First-principles data

1. bare Si(100), with buckled dimers (p(2×2)) versus amorphous Al2O3 with 7.2 OH per nm², initial uptake of SiCl4 with no inhibitor, precursor at 10 Pa: transition-state theory on optB88-vdW//r2SCAN+rVV10 (no better than guessing on published processes) (remark: r2SCAN+rVV10 missed its lab check on sticking probabilities; first steps on ideal surfaces, not a film's selectivity; one patch of a glass that a learned potential made; the slab has a lower form; this approach missed its lab check on selectivity; uptake on Al2O3 may be too high; uptake on bare Si may be too low) log10 of the uptake rate on bare Si over that on Al2O3 (400 °C) -2.0, log10 of the uptake rate on bare Si over that on Al2O3 (500 °C) -1.8, log10 of the uptake rate on bare Si over that on Al2O3 (600 °C) -2.3